Simulation summary

the reaction Co(iPr-amd)* → Co* + iPr-amd* on Co/Si-terminated CoSi2(110), iPr-amd: N,N'-diisopropylacetamidinate by rev-vdW-DF2 => breaking Co-N bond distance at the TS 2.32 Å, TS imaginary mode frequency with a frozen slab (absolute value) 25 cm⁻¹, net adsorbate charge at the transition state from Bader analysis -0.82 e, ZPE correction to E_a,fwd -0.04 eV
Mo in Im-3m, Pt on Mo's site by PBEsol + defect scattering theory => residual resistivity per atomic percent in the dilute limit 6.77 μΩ cm per at.%